First-principles data

Within hybrid DFT (HSE06), a defect pair of interstitial oxygen and substitutional phosphorus on the silicon site in 4H-SiC (4H polytype, charge 0, spin 1/2, on the hexagonal site of Si, about Cs symmetry, nucleus: Si with 4 C at 1.84 to 1.88 Å, 2.75 Å from the atom with the most spin) (remark: this charge is never the stable one; the isotropic part lacks core polarization) is found to have a ²⁹Si principal hyperfine coupling constant (smallest in magnitude) of -17.7 MHz, an intermediate-magnitude principal value of the ²⁹Si hyperfine tensor of -18.0 MHz and a ²⁹Si A-tensor eigenvalue of greatest magnitude of -19.5 MHz.
Within hybrid DFT (HSE06), a defect pair of a substitutional boron atom and a substitutional gold atom in Si (charge 0, spin 1, about C1 symmetry, nucleus: Si with 3 Si at 2.34 to 2.38 Å and 1 Au at 2.48 Å, 4.06 Å from the atom with the most spin) (remark: the ground state is unsure; the isotropic part lacks core polarization) is found to have a ²⁹Si principal hyperfine coupling constant (smallest in magnitude) of -39.3 MHz, an intermediate-magnitude principal value of the ²⁹Si hyperfine tensor of -40.1 MHz and a ²⁹Si A-tensor eigenvalue of greatest magnitude of -75.5 MHz.
Within hybrid DFT (HSE06), interstitial iron in β-Si3N4 (charge +1, spin 3/2, about S6 symmetry, nucleus: Si with 4 N at 1.72 to 1.75 Å, 2.8 Å from the atom with the most spin, mean of 6 alike) (remark: the isotropic part lacks core polarization) is found to have a ²⁹Si principal hyperfine coupling constant (smallest in magnitude) of 0.36 MHz, an intermediate-magnitude principal value of the ²⁹Si hyperfine tensor of 0.43 MHz and a ²⁹Si A-tensor eigenvalue of greatest magnitude of -1.29 MHz.
Within hybrid DFT (HSE06), a silicon–germanium divacancy in zinc-blende Si0.5Ge0.5 (#216) (an ordered alloy, charge -1, spin 1/2, about C1 symmetry, nucleus: Si with 3 Ge at 2.41 to 2.50 Å, 4.42 Å from the atom with the most spin) (remark: the ground state is unsure; sensitive to the k-mesh; rough, as it's sensitive to the k-mesh; the isotropic part lacks core polarization) is found to have a ²⁹Si principal hyperfine coupling constant (smallest in magnitude) of -84.5 MHz, an intermediate-magnitude principal value of the ²⁹Si hyperfine tensor of -84.9 MHz and a ²⁹Si A-tensor eigenvalue of greatest magnitude of -99.3 MHz.
Substitutional copper on the silicon site in sinoite (Si2N2O) (charge -1, spin 1, about C1 symmetry, nucleus: Si with 1 O at 1.63 Å and 3 N at 1.69 to 1.74 Å, 3.14 Å from the atom with the most spin) was studied in hybrid DFT (HSE06) (remark: the isotropic part lacks core polarization), where its ²⁹Si principal hyperfine coupling constant (smallest in magnitude) equals 5.14 MHz, its intermediate-magnitude principal value of the ²⁹Si hyperfine tensor equals 6.90 MHz and its ²⁹Si A-tensor eigenvalue of greatest magnitude equals 7.38 MHz.
Within hybrid DFT (HSE06), substitutional scandium on the silicon site in quartz (SiO2) (#154) (charge +1, spin 1, about C1 symmetry, nucleus: Si with 4 O at 1.61 to 1.66 Å, 1.66 Å from the atom with the most spin) (remark: a lower, rearranged state exists; the isotropic part lacks core polarization) is found to have a ²⁹Si principal hyperfine coupling constant (smallest in magnitude) of 18.3 MHz, an intermediate-magnitude principal value of the ²⁹Si hyperfine tensor of 19.0 MHz and a ²⁹Si A-tensor eigenvalue of greatest magnitude of 20.5 MHz.